Mg15O14 (space group P4/mmm) by r2SCAN → density 3.22 g cm⁻³, energy above the convex hull of competing phases 108 meV/atom, crystal binding energy relative to isolated atoms 5.02 eV atom⁻¹, density of states at the Fermi energy 0.04 per eV per atom
Nb3S4 (space group Pnnm) by r2SCAN+rVV10 → density 5.52 g cm⁻³, energy above the convex hull of competing phases 35 meV/atom, crystal binding energy relative to isolated atoms 5.94 eV atom⁻¹, density of states at the Fermi energy 0.34 per eV per atom
B10In8O30RuZr (space group #1) by r2SCAN → density 5.42 g cm⁻³, energy above the convex hull of competing phases 43 meV/atom, crystal binding energy relative to isolated atoms 5.87 eV atom⁻¹
Cu7Ge4Mn4PSe15Sr (space group #1) by r2SCAN → density 5.08 g cm⁻³, energy above the convex hull of competing phases 85 meV/atom, crystal binding energy relative to isolated atoms 3.59 eV atom⁻¹
yttrium scandium oxide Y3ScO6 (space group #148) by r2SCAN → density 4.80 g cm⁻³, energy above the convex hull of competing phases -5 meV/atom, crystal binding energy relative to isolated atoms 7.22 eV atom⁻¹
Ni6Ir15Cu2Au4 (space group C2/m) by r2SCAN → density 18.46 g cm⁻³, energy above the convex hull of competing phases 58 meV/atom, crystal binding energy relative to isolated atoms 5.75 eV atom⁻¹, density of states at the Fermi energy 0.82 per eV per atom
Ba4Zr4Al14Te (space group P2/m) by r2SCAN → density 3.69 g cm⁻³, energy above the convex hull of competing phases 101 meV/atom, crystal binding energy relative to isolated atoms 4.15 eV atom⁻¹, density of states at the Fermi energy 0.45 per eV per atom
cesium copper tin oxide CsCuSnO3 (space group #63) by r2SCAN+rVV10 → density 4.97 g cm⁻³, energy above the convex hull of competing phases 130 meV/atom, crystal binding energy relative to isolated atoms 4.23 eV atom⁻¹
BrSeTa (space group #31) by vdW-DF-cx → density 8.16 g cm⁻³, energy above the convex hull of competing phases 15 meV/atom, density of states at the Fermi energy 0.29 per eV per atom
lithium silver niobium oxide Li60AgNb11O60 (space group #10) by r2SCAN → density 3.27 g cm⁻³, energy above the convex hull of competing phases 20 meV/atom, crystal binding energy relative to isolated atoms 4.92 eV atom⁻¹
La4Ni3O9 (space group Cmc21) by r2SCAN+U → density 6.72 g cm⁻³, energy above the convex hull of competing phases 48 meV/atom
TiPtAl (space group Pnma) by r2SCAN → density 9.35 g cm⁻³, crystal binding energy relative to isolated atoms 5.61 eV atom⁻¹, density of states at the Fermi energy 0.744 per eV per atom
Ta6Ir2Pt5Sn7 intermetallic (space group #5) by r2SCAN → density 12.97 g cm⁻³, energy above the convex hull of competing phases 13 meV/atom, crystal binding energy relative to isolated atoms 6.19 eV atom⁻¹
Ba3NSb (space group #63) by r2SCAN → density 5.06 g cm⁻³, crystal binding energy relative to isolated atoms 3.60 eV atom⁻¹
Dy16O25 (space group #1) by r2SCAN → density 8.27 g cm⁻³, energy above the convex hull of competing phases 22 meV/atom
Sr2ScGaSiO3 (space group P4/nmm) by r2SCAN+rVV10 → density 4.55 g cm⁻³, crystal binding energy relative to isolated atoms 5.54 eV atom⁻¹, density of states at the Fermi energy 0.058 per eV per atom